DFT results

| Formula | Symmetry | System | Method | Remark | Result |
|---|---|---|---|---|---|
| monoclinic nickel copper germanide (NiCu<sub>31</sub>Ge<sub>4</sub>) | Pm, no. 6 | (001)-oriented surface | r2SCAN meta-GGA | on the NiCuGe side of (001), next to Cu and Ni | H<sub>2</sub>O dissociation barrier starting from the gas-phase molecule at the r2SCAN level 0.06 eV; r2SCAN activation energy for dissociation of adsorbed H<sub>2</sub>O 0.66 eV; E<sub>TS</sub>(H<sub>2</sub>O dissociation, r²SCAN) 0.06 eV; E<sub>FS</sub>(H<sub>2</sub>O dissociation, adjacent fragments, r²SCAN) -1.12 eV |
| MnV2O7 | P21 | - | r2SCAN+U | - | highest magnetic moment on any atom 2.52 μB; volume magnetization μ<sub>0M</sub> 0.00 T; energy by which FM order is favored over the best competing order -4 meV per magnetic atom |
| tetragonal barium yttrium indium oxide (Ba<sub>3</sub>YIn<sub>2</sub>O<sub>4</sub>) | P-42m, no. 111 | - | r2SCAN meta-GGA | - | E<sub>f</sub> -2.43 eV per atom |
| trigonal lithium gallium niobium oxide (Li<sub>7</sub>GaNb<sub>8</sub>O<sub>16</sub>) | P-3m1, no. 164 | - | r2SCAN meta-GGA | - | shear modulus 88 GPa; Young's modulus of elasticity 222 GPa |
| cubic intermetallic Co<sub>3</sub>CuGa<sub>4</sub> | Im-3m, no. 229 | - | r2SCAN+D3 | - | shear modulus 75 GPa; Young's modulus of elasticity 197 GPa |
| monoclinic nickel silicide (NiSi<sub>3</sub>) | P2<sub>1</sub>/m, no. 11 | - | r2SCAN+rVV10 | - | V/N 13.9 Å^3/atom |
| orthorhombic K<sub>2</sub>SnCl<sub>4</sub>·H<sub>2</sub>O | Pnma, no. 62 | - | HSE06 hybrid DFT | - | calculated band-gap energy 4.29 eV |
| monoclinic Be<sub>2</sub>O<sub>5</sub>Te | C2/c, no. 15 | - | r2SCAN meta-GGA | - | magnetic moment 0.00 Bohr magnetons per atom |
| orthorhombic Sc<sub>2</sub>Se<sub>2</sub>Te | Immm, no. 71 | - | r2SCAN+rVV10 | - | E<sub>f</sub> -1.76 eV per atom |
| orthorhombic intermetallic Pt<sub>6</sub>SnBi | Cmcm, no. 63 | - | r2SCAN meta-GGA | - | E<sub>f</sub> -0.20 eV per atom |
| Sn$_{2}$NiPr | Cmcm | - | r2SCAN meta-GGA | - | E<sub>f</sub> -0.65 eV per atom |
| trigonal potassium tantalum niobium oxide (K<sub>3</sub>TaNb<sub>2</sub>O<sub>9</sub>) | P3m1, no. 156 | - | HSE06 hybrid DFT | - | magnetic moment 0.00 Bohr magnetons per atom |
| monoclinic tin telluride (Sn<sub>2</sub>Te<sub>5</sub>) | C2/m, no. 12 | - | r2SCAN+rVV10 | - | sliding energy barrier 6.26 meV Å⁻² |
| Ni2InSnO6 | R3 | - | r2SCAN meta-GGA | - | shear modulus 78 GPa; Young's modulus of elasticity 205 GPa |
| orthorhombic scandium hafnium carbide (Sc<sub>2</sub>HfC<sub>3</sub>) | Immm, no. 71 | - | r2SCAN meta-GGA | - | V/N 12.7 Å^3/atom |
| cubic hafnium nickel antimonide (Hf<sub>3</sub>Ni<sub>3</sub>Sb<sub>4</sub>) | I-43d, no. 220 | - | r2SCAN+rVV10 | - | calculated density 10.88 g/cm^3; energy relative to competing phases 26 meV atom⁻¹; atomization energy per atom 5.23 eV per atom |
| tetragonal HgK<sub>2</sub>SiTe<sub>4</sub> | I-42m, no. 121 | - | r2SCAN+rVV10 | - | bulk modulus B<sub>0</sub> 22 GPa |
| Zr2Re7N14 | C2221 | - | r2SCAN meta-GGA | - | calculated band-gap energy 0.00 eV |
| orthorhombic barium strontium germanide (BaSrGe) | Pnma, no. 62 | (001)-oriented surface | r2SCAN meta-GGA | on (001), N next to Ba and Sr, H to Ba, Ge and Sr | r2SCAN activation energy for dissociation of adsorbed NH<sub>3</sub> 0.63 eV; E<sub>TS</sub>(NH<sub>3</sub> dissociation, r²SCAN) -0.06 eV |
| orthorhombic Hf<sub>2</sub>N<sub>2</sub>Te | Immm, no. 71 | - | r2SCAN meta-GGA | - | magnetic moment 0.00 Bohr magnetons per atom |
| cubic nickel iridium phosphide (NiIrP) | F-43m, no. 216 | - | r2SCAN meta-GGA | - | magnetic moment 0.00 Bohr magnetons per atom |
| orthorhombic intermetallic Sc<sub>4</sub>Os<sub>3</sub>In (110) | Cmmm, no. 65 | - | r2SCAN meta-GGA | - | work function 3.70 eV |
| BiGeTe3 | P-31m | - | r2SCAN+rVV10 | - | V/N 34.0 Å^3/atom |
| Sn2Se3 | R-3m | - | r2SCAN+rVV10 | - | E<sub>f</sub> -0.43 eV per atom |